Computed values

We ran r2SCAN+rVV10 on LaYO<sub>2</sub>Br<sub>2</sub> (space group #99) and found that its V<sub>zz</sub> at the La nucleus is 6.89 ×10²¹ V/m², its asymmetry parameter of the electric field gradient at La is 0.00, its La quadrupolar coupling constant C<sub>Q</sub> (absolute value) is 34.3 MHz, its highest-frequency La NQR line is 7.35 MHz, its V<sub>zz</sub> at the Y nucleus is 10.1 ×10²¹ V/m² and its asymmetry parameter of the electric field gradient at Y is 0.00. When calcium monophosphide (space group #189) is calculated with r2SCAN, the average Bader volume per Ca atom is 14.4 Å^3 and the average Bader volume per P atom is 33.8 Å^3. We ran r2SCAN on ZrTi<sub>2</sub>Ru<sub>3</sub> (space group #123) and found that its formation energy is -0.76 eV/atom. We ran r2SCAN on NpAuGa (space group P63/mmc) and found that its average Bader volume per Np atom is 21.5 Å^3, its average Bader volume per Au atom is 25.8 Å^3 and its average Bader volume per Ga atom is 18.1 Å^3. When NpCmPo<sub>6</sub> (space group #38) is calculated with r2SCAN+rVV10, the site-projected magnetic moment of Np is 3.87 μ_B. We ran r2SCAN on K3Ta3Si2O13 (space group P-62m) and found that its dE_g/dP is 45.4 meV/GPa, its calculated band gap volume deformation potential is -5.26 eV, its calculated dE_g^dir/d ln V is -5.26 eV and its inverse volume compressibility is 116 GPa. When BiSbAs (space group #12) is calculated with r2SCAN+rVV10, the average Bader volume per Bi atom is 31.1 Å^3, the average Bader volume per Sb atom is 28.8 Å^3 and the average Bader volume per As atom is 28.9 Å^3. We ran r2SCAN on Sr<sub>8</sub>PdAu<sub>2</sub> (space group #12) and found that its average Bader charge of Sr is 0.96 e, its average Bader charge of Pd is -2.63 e and its average Bader charge of Au is -2.52 e. When TiV<sub>5</sub>Au<sub>2</sub> (space group #115) is calculated with r2SCAN, the maximum integrated spin magnetization within an atomic sphere is 1.33 μ_B, the average spin splitting within 1 eV below the valence band maximum is 0.023 eV, the mean spin-splitting energy over the first 1 eV of the unoccupied bands is 0.054 eV, the largest transport spin polarization is 12 % and the total energy of the lowest non-AM ordering minus that of the lowest AM ordering is 13 meV per magnetic atom. When α-sodium disulfide (space group #189) is calculated with r2SCAN, the rigidity modulus is 15.4 GPa, the modulus of elasticity in tension is 39.3 GPa, the Poisson ratio (ν) is 0.28, the D<sub>calc</sub> is 2.05 g/cm³, the inverse volume compressibility is 29.8 GPa and the universal anisotropy is 0.78. Experimentally, Na2S2 (P-62m) has a density of 2.01 g/cm³ (α, Na2O2 type). When K<sub>3</sub>Nd<sub>3</sub>P<sub>4</sub>S<sub>16</sub> (space group #15) is calculated with r2SCAN+rVV10, the average Bader volume per K atom is 21.3 Å^3, the average Bader volume per Nd atom is 18.7 Å^3, the average Bader volume per P atom is 10.0 Å^3 and the average Bader volume per S atom is 31.2 Å^3. We ran r2SCAN+rVV10 on C<sub>20</sub>H<sub>17</sub>NO<sub>2</sub> (space group #1) and found that its average Bader charge of C is 0.14 e, its average Bader charge of H is 0.05 e, its average Bader charge of O is -1.14 e and its average Bader charge of N is -1.27 e.